We ran r2SCAN+rVV10 on the (010) SrLaCuSe3 surface in Cmcm (outermost layer half a plane of Sr, subsurface 2 Se, from the bulk band edges) and found that its ionization energy is 3.5 eV.

We ran r2SCAN with HSE06 band edges on the point defect N_O in Sr6Al7O16F in I-42d (16e (0.04, 0.2, 0.73)) and found that its emission width at 300 K (hole capture at charge -1) is 0.72 eV.

We ran DFT-HSE06 on PtSeO3 in P2_1/m and found that its computed layer band gap is 3.00 eV.

We ran DFT-r2SCAN on the (01-12) SrCu2GeS4 surface in P3_221 (outermost layer S, subsurface CuS) and found that its tensile surface stress averaged over directions is 0.2 N/m.

We ran r2SCAN+rVV10 on a learned potential's paths on Bi vacancy diffusion in BiSbS3 in Pnma (ion charge: 3, path: the easiest that leads in all three directions) and found that its migration barrier in all three directions by its own sites alone is 2.25 eV.

We ran r2SCAN with HSE06 band edges on the point defect C_O in SrAs2O6 in P-31m (remark: further charges may be stable) and found that its unpaired electrons (charge +4) is 0.00, its unpaired electrons (charge +3) is 1, its unpaired electrons (charge +2) is 0.00, its unpaired electrons (charge +1) is 1 and its unpaired electrons (charge 0) is 0.00.

When the (100) surface of SnI2 in C2/m (ending in half a plane of Sn over I) is calculated with r2SCAN+rVV10, the tensile surface stress averaged over directions is 0.1 N/m.

When the point defect Pt_Ba in BaSm2PtO5 in P4/mbm is calculated with r2SCAN with HSE06 band edges (remark: 4f levels left out), the transition level above valence band (-1/-2) is 2.14 eV and the transition level below conduction band (-1/-2) is 1.76 eV.

When the (100) PbTe3 surface in P4/nmm (outermost layer PbTe3, subsurface PbTe3) is calculated with r2SCAN+rVV10, the tensile surface stress averaged over directions is -0.1 N/m.

When CsHg3Br7 in C2/m is calculated with r2SCAN+rVV10, the computed least direct gap is 2.14 eV and the computed band gap with spin-orbit coupling is 1.99 eV.

When the (111) Ni4TiGeO8 surface in F-43m (outermost layer half a plane of Ni, subsurface 4 O and Ti, from the bulk band edges) is calculated with DFT-HSE06, the electron affinity is 1.4 eV.

When the point defect P_In in ZnInGaO4 (indium gallium zinc oxide) in R3m (under the most favorable growth conditions for the defect) is calculated with r2SCAN with HSE06 band edges (remark: further charges may be stable), the formation energy with Fermi level at valence band top (charge +2) is -1.93 eV, the formation energy with Fermi level at valence band top (charge +1) is 0.97 eV and the formation energy with Fermi level at valence band top (charge 0) is 3.95 eV.

When the point defect S_i in AsSF in P2_1/m (under the most favorable growth conditions for the defect) is calculated with r2SCAN+rVV10 with HSE06 band edges (remark: further charges may be stable), the formation energy with Fermi level in mid gap is 0.82 eV.

When the (11-1) Sn2Nb2O7 surface in C2/m (outermost layer 2 O, subsurface SnNb, from the bulk band edges) is calculated with DFT-HSE06, the ionization energy is 7.2 eV.

We ran DFT-r2SCAN on a dilute Pd solute in L12 NiPt3 in Pm-3m (remark: it replaces Ni; with a chemical potential of -0.31 eV for the replaced atom) and found that its heat of solution from its element is -0.07 eV.

We ran DD-RSH-CAM on the point defect V_S in HfS2 (hafnium disulfide) in R-3m (on the 6c site with fractional coordinates (0, 0, 0.21)) and found that its transition level above valence band (+2/+1) is 1.56 eV and its transition level below conduction band (+2/+1) is 0.50 eV.

When N on O's site next to interstitial H in monoclinic HfO2 in P21/c is calculated with DFT-HSE06 (remark: the host may rearrange around N_O–H_i(+5); N_O–H_i(+5) may not be converged), the metastable transition level above valence band (+5/+4) is 1.09 eV and the metastable transition level below conduction band (+5/+4) is 4.60 eV.

When the (001) surface of IrAu4Zn5 in P4/mmm (ending in half a plane of Zn over Au, Zn, Au, Zn and Ir) is calculated with DFT-r2SCAN, the outer atoms move out from slab middle (Zn) is -0.28 Å.

We ran DFT-HSE06 on the point defect Co_i in 2H-tungsten disulfide (remark: further charges may be stable) and found that its transition level above valence band (+1/0) is 1.22 eV, its transition level below conduction band (+1/0) is 0.37 eV, its transition level above valence band (0/-1) is 1.39 eV and its transition level below conduction band (0/-1) is 0.20 eV.

When the La_Ca-V_Ca complex in alpha-calcium fluoride is calculated with DFT-r2SCAN (remark: the host may rearrange around La_Ca–v_Ca(+2); a lower state of La_Ca–v_Ca(+2) may be missing; the host may rearrange around v_Ca(+1); a lower state of v_Ca(+1) may be missing), the binding energy (positive if they attract) (La_Ca(+1) + v_Ca(+1) → La_Ca–v_Ca(+2)) is -0.04 eV.

We ran DFT-r2SCAN on a disordered solid solution of Ga0.892Al0.108P in F-43m and found that its mixing energy is 1.1 meV/atom, its interaction parameter is 0.023 eV per shared site, its density is 3.93 g/cm³ and its volume above Vegard's law is 0.0 %.

When the point defect Gd_Pd in Pd(NO3)2 (palladium(II) nitrate) in P2_1/c is calculated with DD-RSH-CAM (remark: 4f levels left out), the transition level above valence band (+1/0) is 3.28 eV, the transition level below conduction band (+1/0) is 2.72 eV, the transition level above valence band (0/-1) is 4.64 eV and the transition level below conduction band (0/-1) is 1.36 eV.

When the point defect V_S in tetragonal silver thiogallate is calculated with r2SCAN with HSE06 band edges, the zero phonon line (hole capture at charge -1) is 1.79 eV, the relaxation energy (hole capture at charge -1) is 0.30 eV, the mean phonon energy (hole capture at charge -1) is 28 meV, the lower bound on the Huang Rhys factor (hole capture at charge -1) is 10.5, the classical barrier to nonradiative capture (hole capture at charge -1) is 1.87 eV and the emission peak if radiative (hole capture at charge -1) is 1.49 eV.

We ran DFT-HSE06 on the point defect Mg_Cu in AgCuGa2Se4 in I-4 and found that its transition level above valence band (+1/0) is 1.30 eV and its transition level below conduction band (+1/0) is 0.01 eV.

We ran DFT-HSE06 on the (101) surface of SrGe2 in Pnma (ending in SrGe2 over Ge, from the bulk band edges) and found that its ionization energy is 4.1 eV.

We ran DFT-HSE06 on the point defect Ca_Te in double perovskite Ba2CaTeO6 and found that its transition level above valence band (-1/-2) is 1.72 eV, its transition level below conduction band (-1/-2) is 3.50 eV, its transition level above valence band (-2/-4) is 2.50 eV and its transition level below conduction band (-2/-4) is 2.72 eV.

We ran r2SCAN with HSE06 band edges on the point defect Mg_Lu in tetragonal scheelite lutetium niobate and found that its transition level above valence band (+1/-1) is 1.06 eV and its transition level below conduction band (+1/-1) is 4.29 eV.

We ran DFT-r2SCAN on the (0001) Ba2Sr3InAl5 surface in P-6m2 (outermost layer SrIn, subsurface Ba) and found that its work function is 2.9 eV.

We ran DFT-r2SCAN on the (100) YScGeO5 surface in C2/c (outermost layer O, subsurface O and YScGeO, from the bulk band edges) and found that its electron affinity is 2.7 eV.

We ran r2SCAN+rVV10 on a disordered solid solution of B0.133Bi1.867Te3 in R-3m (remark: The cell didn't keep the structure that is given, since its atoms moved up to 1.2 Å from their sites, so its values are those of a distorted form) and found that its mixing energy is -4.9 meV/atom, its interaction parameter is -0.195 eV per shared site, its density is 7.39 g/cm³ and its volume above Vegard's law is 2.4 %.

When a disordered solid solution of GdGa0.625Al0.375O3 in Pnma is calculated with DFT-HSE06, the computed band gap is 6.4 eV.

We ran DFT-r2SCAN on the (001) Ag3MgF6 surface in P2_1/c (outermost layer F, subsurface Ag, from the bulk band edges) and found that its ionization energy is 7.2 eV.